Calculated properties

With PBE, we obtain for a neutral vacancy on the Al sublattice (V_Al) (site 3 of 3) in aluminium oxide in R-3, No. 148 (supercell size: 40 atoms, chemical potential limit: Al-rich) an energy of formation of 10.83 eV. With PBE+D3(BJ), we obtain for ordered InSe0.5S0.5 in P-3m1, No. 164 a wavenumber of the lowest-lying optical phonon at the Brillouin zone centre (negative if imaginary) of 19.81 1/cm. Calculations on a sheet of CdCl2 in R-3m (1 layer) with PBE+D3(BJ) yield an E_form of -1.15 eV per atom. Calculations on the (001) PtCuAl2 surface in P21, No. 4 (4.8 Å thick) with PBEsol yield a D(E) averaged from about 0.2 eV below to about 0.2 eV above EF of 0.365 states/eV per atom. Calculations on neutral interstitial Cu (Cu_i) in PbBi2Te4 in R3m, No. 160 (28-atom host supercell) with rev-vdW-DF2 yield a largest host-atom relaxation distance of 0.302 angstrom. With LAK, we obtain for a neutral vacancy on the C sublattice (V_C) (next to 3 Hf and 3 Ti) in Ti3Hf2C2N3 in R3m, No. 160 (40-atom host supercell) a D(E) averaged from about 0.4 eV below to about 0.4 eV above EF of 0.327 states/eV per atom. With PBEsol, we obtain for the (001) rubidium fluoride surface in Fm-3m, No. 225 (8.2 Å thick) (remark: doubtful) a theoretical electronic band gap of 5.77 eV. When bulk RbF (Fm-3m) is measured, the band gap is 10.4 eV. With PBE+D3(BJ), we obtain for Mg3SSe2 in I-4m2, No. 119 a theoretical smallest valence-to-conduction band gap at the same k-point of 2.663 eV. With SevenNet-0 (machine-learned potential), we obtain for the (10-10) surface of ScGaN2 in R-3m (4.5 Å film) a specific surface energy of 1.64 J m⁻². Calculations on D023 HfAl3 in I4/mmm with PBE yield a unit cell dimension a of 4.000 angstrom and a c of 17.19 angstrom. Measurements on it find a = 3.98 Å (ZrAl3 type (DO23), slightly Al-rich). With PBE, we obtain for the (110) NbPt2Al3 surface in Pmc21, No. 26 (7.4 Å thick) a D(E) averaged from about 0.2 eV below to about 0.2 eV above EF of 0.526 states/eV per atom. With r2SCAN, we obtain for ordered Mg0.25Cd0.75Cu2 in P-4m2, No. 115 a density of 8.424 g cm⁻³, a mean distance to the closest neighbouring atom of 2.605 angstrom, a unit cell dimension a of 4.958 angstrom, a c of 6.975 angstrom, an average nearest-neighbor distance around Mg (CN = 16) of 2.927 angstrom and an average nearest-neighbor distance around Cd (CN = 16) of 2.937 angstrom. Calculations on an atomically thin sheet of boron nitride in P-6m2, No. 187 (number of layers: 2) with optB88-vdW (remark: doubtful) yield an ionization potential (IP) of 6.05 eV. With PBEsol, we obtain for the (110) B2 PtAl surface (4.3 Å thick) a specific surface energy of 1.34 J m⁻². Calculations on ordered SrBiO2Br0.5Cl0.5 in Amm2, No. 38 with PBEsol (remark: doubtful: it includes the strain energy of another functional's geometry) yield a mixing enthalpy with respect to Cmcm SrBiO2Br and Cmcm SrBiO2Cl of 2.049 meV atom⁻¹. With HSE06@PBE, we obtain for a neutral vacancy on the Se sublattice (V_Se) (site 3 of 3) in MgZn5S3Se3 in P3m1, No. 156 (36-atom host supercell) (remark: doubtful: the step to a band edge, which was taken from another method's bands, may not hold here) a theoretical largest energy gap near the Fermi level of 2.674 eV and a theoretical ε(lowest unoccupied) − ε(highest occupied) of 2.674 eV. Calculations on an atomically thin sheet of germanium monoselenide with LDA+SOC yield an ionization potential (IP) of 4.77 eV. Calculations on Te incorporated on the S sublattice (Te_S) (next to 1 Cd and 3 Zn) in ordered Cd0.5Zn0.5S in P3m1, No. 156 (1 in every 18 substituted) with LDA (remark: doubtful: it includes the strain energy of another functional's geometry) yield a substitution energy E_sub of 0.94 eV. With LDA, we obtain for a sheet of Sb2SeTe2 in R3m (1 layer) (remark: doubtful) an ionization potential (IP) of 5.65 eV. Calculations on NbSiC2 in R3m with PBE yield an E_form of 0.10 eV per atom. With PET-MAD-S 1.6+D3(BJ) (machine-learned potential), we obtain for the (111) surface of cubic SrF2 in Fm-3m (13.5 Å film) a specific surface energy of 0.55 J m⁻². In the lab, it shows a surface energy of 0.356 J/m² (single crystal, (111) face, cleavage). Calculations on GeSi3C3Sn in Pmm2, No. 25 with PBEsol yield an E_form of 0.24 eV per atom. With PBE, we obtain for the (110) zinc-blende tin monocarbide surface (H-passivated thin film, t = 9.0 Å) a CBM depth below vacuum of 2.83 eV. With r2SCAN, we obtain for TcNi in P4/mmm, No. 123 a D(E) averaged from about 0.4 eV below to about 0.4 eV above EF of 1.123 states/eV per atom. With r2SCAN, we obtain for N incorporated on the O sublattice (N_O) (site 3 of 3) in strontium hafnium oxide in Cmcm, No. 63 (8.33% N doping) a cell spin magnetic moment of 0.999 Bohr magnetons. With revPBE, we obtain for the (110) surface of B2 RuTi in Pm-3m (13.1 Å film) (remark: doubtful: it includes the strain energy of another functional's geometry) a specific surface energy of 2.47 J m⁻². Calculations on an atomically thin sheet of BiSbTe3 in R3m, No. 160 (number of layers: 2) with PBE+D3(BJ) (remark: doubtful) yield an ionization potential (IP) of 4.83 eV. Calculations on a neutral vacancy on the Ga sublattice (V_Ga) in GaAl2PAs2 in P3m1, No. 156 (24-atom host supercell, chemical potentials taken from the elemental phases) with r2SCAN (remark: doubtful: it includes the strain energy of another functional's geometry) yield an energy of formation of 3.97 eV. Calculations on the (11-20) BaNa2S2 surface in P-3m1, No. 164 (13.6 Å thick) with r2SCAN yield a theoretical electronic band gap of 3.02 eV. With PBEsol, we obtain for C incorporated on the N sublattice (C_N) in LiH2N in C2, No. 5 (1 in every 8 substituted) (remark: doubtful) a largest on-site spin moment of 0.394 Bohr magnetons. With PBE, we obtain for the (0001) surface of hcp Ag in P63/mmc (9.5 Å film) an E_vac − EF of 4.51 eV. In experiments on Ag (phase not stated), the work function is 4.64 eV (one particular crystal face). Calculations on Heusler LuCu2In in Fm-3m, No. 225 with PBE yield a unit cell dimension a of 6.572 angstrom. Experiment gives it a = 6.509 Å (MnCu2Al type).